Calculated properties

When interstitial Ru in α-Al2O3 [R-3c] (charge +1, spin 1/2, about Ci symmetry, nucleus: Al with 6 O at 1.81 to 2.13 Å and 1 Ru at 2.24 Å, 2.24 Å from the atom with the most spin, mean of 2 alike) is calculated with DD-PBE0 on HSE06 geometries (remark: the isotropic part lacks core polarization), the isotropic ²⁷Al hyperfine coupling a is -15.1 MHz and the axial ²⁷Al hyperfine coupling b (A∥ = a + 2b) is 0.98 MHz. When Mg on Al's site next to Mg on Al's site in wurtzite AlN [P63mc] (charge +1, spin 3/2, about C1 symmetry, nucleus: Al with 4 N at 1.87 to 1.90 Å, 3.75 Å from the atom with the most spin) is calculated with r2SCAN on HSE06 geometries (remark: the isotropic part lacks core polarization), the isotropic ²⁷Al hyperfine coupling a is -8.70 MHz and the axial ²⁷Al hyperfine coupling b (A∥ = a + 2b) is 0.33 MHz.